Calculated properties

We ran r²SCAN on ScRu2In (P4/mmm) and found that its absorption cross section per unit volume of a small sphere in water from 400 to 700 nm is 13 μm²/μm³ and its absorption cross section per unit volume of a small sphere in water from 700 to 1350 nm is 8.6 μm²/μm³.
We ran r²SCAN on VRuRhIr (Pmmm) and found that its absorption cross section per unit volume of a small sphere in water from 400 to 700 nm is 5.7 μm²/μm³ and its absorption cross section per unit volume of a small sphere in water from 700 to 1350 nm is 2.3 μm²/μm³.
When TiTaC2 (P4/mmm) is calculated with r²SCAN, the absorption cross section per unit volume of a small sphere in water from 400 to 700 nm is 12 μm²/μm³ and the absorption cross section per unit volume of a small sphere in water from 700 to 1350 nm is 12 μm²/μm³.
We ran r²SCAN on Er3NiSi3 (C2/m) and found that its absorption cross section per unit volume of a small sphere in water from 400 to 700 nm is 14 μm²/μm³ and its absorption cross section per unit volume of a small sphere in water from 700 to 1350 nm is 7.1 μm²/μm³.
When Ta3Nb2B6 (Cmmm) is calculated with r²SCAN, the absorption cross section per unit volume of a small sphere in water from 400 to 700 nm is 14 μm²/μm³ and the absorption cross section per unit volume of a small sphere in water from 700 to 1350 nm is 5.2 μm²/μm³.
We ran r²SCAN on Rh3CuGa4 (I4/mmm) and found that its absorption cross section per unit volume of a small sphere in water from 400 to 700 nm is 17 μm²/μm³ and its absorption cross section per unit volume of a small sphere in water from 700 to 1350 nm is 5.4 μm²/μm³.
When Zr3Co3Ga (Cmcm) is calculated with r²SCAN, the absorption cross section per unit volume of a small sphere in water from 400 to 700 nm is 13 μm²/μm³ and the absorption cross section per unit volume of a small sphere in water from 700 to 1350 nm is 4.3 μm²/μm³.
We ran r²SCAN on Ba3Pt4Sn4 (Immm) and found that its absorption cross section per unit volume of a small sphere in water from 400 to 700 nm is 28 μm²/μm³ and its absorption cross section per unit volume of a small sphere in water from 700 to 1350 nm is 6.4 μm²/μm³.
We ran r²SCAN on Sc5IrAg4 (P4/mmm) and found that its absorption cross section per unit volume of a small sphere in water from 400 to 700 nm is 26 μm²/μm³ and its absorption cross section per unit volume of a small sphere in water from 700 to 1350 nm is 9.7 μm²/μm³.
When Sc2Hf2N3 (C2/m) is calculated with r²SCAN, the absorption cross section per unit volume of a small sphere in water from 400 to 700 nm is 24 μm²/μm³ and the absorption cross section per unit volume of a small sphere in water from 700 to 1350 nm is 6.9 μm²/μm³.
We ran r²SCAN on La3Pd3Zn (Cmcm) and found that its absorption cross section per unit volume of a small sphere in water from 400 to 700 nm is 23 μm²/μm³ and its absorption cross section per unit volume of a small sphere in water from 700 to 1350 nm is 4.9 μm²/μm³.
When YSc5Ni6 (Cmmm) is calculated with r²SCAN, the absorption cross section per unit volume of a small sphere in water from 400 to 700 nm is 21 μm²/μm³ and the absorption cross section per unit volume of a small sphere in water from 700 to 1350 nm is 8.8 μm²/μm³.
When CrMnIr2 (P4/mmm) is calculated with r²SCAN, the absorption cross section per unit volume of a small sphere in water from 400 to 700 nm is 6.8 μm²/μm³ and the absorption cross section per unit volume of a small sphere in water from 700 to 1350 nm is 3.7 μm²/μm³.
We ran r²SCAN on Sc3Ru3GeP2 (P-62m) and found that its absorption cross section per unit volume of a small sphere in water from 400 to 700 nm is 11 μm²/μm³ and its absorption cross section per unit volume of a small sphere in water from 700 to 1350 nm is 5.2 μm²/μm³.
We ran r²SCAN on Ni9Cu2Ga (P4/mmm) and found that its absorption cross section per unit volume of a small sphere in water from 400 to 700 nm is 18 μm²/μm³ and its absorption cross section per unit volume of a small sphere in water from 700 to 1350 nm is 3.7 μm²/μm³.
We ran r²SCAN on Nb6NiC4 (Cmcm) and found that its absorption cross section per unit volume of a small sphere in water from 400 to 700 nm is 13 μm²/μm³ and its absorption cross section per unit volume of a small sphere in water from 700 to 1350 nm is 4.9 μm²/μm³.